DFT results

crystal, symmetry, theory, remark, result
trigonal Li2 O4 Sr1 Ti1, P3121, HSE06 hybrid DFT, -, calculated smallest direct gap 6.12 eV; bandgap calculated with spin–orbit coupling (SOC) 5.92 eV
triclinic B7 Ca9 F2 Li5 O21, P1, HSE06 hybrid DFT, -, calculated smallest direct gap 6.02 eV; bandgap calculated with spin–orbit coupling (SOC) 6.02 eV
Cs4AcO4, C2/m, HSE06 hybrid DFT, -, calculated smallest direct gap 1.00 eV
RbBaVF6, P3m1, HSE06 hybrid DFT, -, calculated smallest direct gap 3.70 eV
monoclinic Pu1 Rb2 S6 Y2, C2/m, HSE06 hybrid DFT, -, calculated smallest direct gap 2.24 eV
RbNdF4, Pnma, r2SCAN meta-GGA, 4f levels left out, calculated smallest direct gap 7.93 eV
Cs6Au2H3Cl, C2/m, HSE06 hybrid DFT, -, calculated smallest direct gap 1.84 eV; bandgap calculated with spin–orbit coupling (SOC) 1.69 eV; calculated minimum direct band gap with spin-orbit coupling 1.85 eV
rhombohedral Ac1 Na1 Te2, R-3m, HSE06 hybrid DFT, -, calculated smallest direct gap 2.93 eV; bandgap calculated with spin–orbit coupling (SOC) 2.00 eV; calculated minimum direct band gap with spin-orbit coupling 2.66 eV
monoclinic F8 Ge1 Na2 Rb1, P2/m, HSE06 hybrid DFT, -, calculated smallest direct gap 4.39 eV
trigonal Fr3 H2 I1, P-3m1, HSE06 hybrid DFT, -, calculated smallest direct gap 3.34 eV; bandgap calculated with spin–orbit coupling (SOC) 3.22 eV; calculated minimum direct band gap with spin-orbit coupling 3.28 eV
rhombohedral Am1 O2 Rb1, R-3m, HSE06 hybrid DFT, -, calculated smallest direct gap 2.18 eV
orthorhombic Cu1 Li1 Se1, Pnma, HSE06 hybrid DFT, -, calculated smallest direct gap 1.74 eV; bandgap calculated with spin–orbit coupling (SOC) 1.71 eV
monoclinic K3Cm(AsO4)2, P21/m, HSE06 hybrid DFT, -, calculated smallest direct gap 5.60 eV; bandgap calculated with spin–orbit coupling (SOC) 4.99 eV
monoclinic (C3H5ON2)(NO3), Cc, HSE06 hybrid DFT, -, calculated smallest direct gap 5.32 eV; bandgap calculated with spin–orbit coupling (SOC) 5.23 eV
triclinic Ag2 Cl8 Cu3, P-1, HSE06 hybrid DFT, -, calculated smallest direct gap 1.76 eV
tetragonal Ag1 Cr2 O8 Y1, I-4, HSE06 hybrid DFT, -, calculated smallest direct gap 2.67 eV; bandgap calculated with spin–orbit coupling (SOC) 2.39 eV